First-principles data

formula  symmetry  theory  remark  calculated bandgap energy [eV]
Br5 C1 Pr3  C2/m, No. 12  r2SCANh  4f levels left out  2.8